When MoPt2-type VPt$_2$ is calculated with vdW-DF2, the local spin moment on V is 0.00 μ_B.